{"compound": "Mn3Ge", "space_group": "P63/mmc", "system": "under biaxial strain of +2.4% in the (10-10) plane", "method": "DFT (PBE)", "total magnetic moment per atom [Bohr magnetons per atom]": 1.31, "lab value": "unstrained Mn3Ge (D0_22, I4/mmm): saturation moment per atom 0.23 μB (298 K, composition Mn3.4Ge)"}
{"compound": "MnAu2", "space_group": "I4/mmm", "system": "+2.4% biaxial strain in (001), no Poisson relaxation", "method": "rSCAN", "total magnetic moment per atom [Bohr magnetons per atom]": 1.43, "lab value": "unstrained MnAu2 (tetragonal, I4/mmm): saturation moment per atom 1.13 μB (in a saturating field, field-induced ferromagnetic state, fields up to 300 kOe, pulsed-field magnetization)"}
{"compound": "layered Li2MnO3", "system": "uniaxial strain ε = -1.6% along [010]", "method": "DFT (LDA)", "total magnetic moment per atom [Bohr magnetons per atom]": 0.00}
{"compound": "EuHfP2", "space_group": "R-3m", "system": "at 1.5 GPa", "method": "DFT (PBEsol)", "total magnetic moment per atom [Bohr magnetons per atom]": 1.67}
{"compound": "Sc2Ni17C3", "space_group": "R-3m", "method": "DFT (PBE)", "total magnetic moment per atom [Bohr magnetons per atom]": 0.00}
{"compound": "CoMnV2O7", "space_group": "C2", "system": "uniaxial strain ∥ [010]: +3%, transverse dimensions constant", "method": "DFT (PBEsol)", "total magnetic moment per atom [Bohr magnetons per atom]": 0.72}
{"compound": "CoNi2Pd", "space_group": "P3m1", "method": "DFT (r2SCAN)", "total magnetic moment per atom [Bohr magnetons per atom]": 0.95}
{"compound": "B2 TiCo", "space_group": "Pm-3m", "method": "BLYP", "total magnetic moment per atom [Bohr magnetons per atom]": 0.43}